{"compound": "Co-Pt-Ni compound CoPtNi2", "space_group": "I-4m2", "system": "(100) slab, 5.4 Å film", "method": "HISS", "remark": "doubtful: the cells may be in different spin or electronic states, so their differences needn't come from the stated change", "work function [eV]": 4.50}
{"compound": "Ga5SbAs2Se3", "space_group": "Pmm2", "method": "HSE06", "density [g/cm³]": 5.088, "mean distance to the nearest neighbour [Å]": 2.435, "lattice constant a [Å]": 4.027, "lattice constant b [Å]": 11.97, "lattice constant c [Å]": 5.800, "mean distance from As to its 4 nearest neighbours [Å]": 2.469}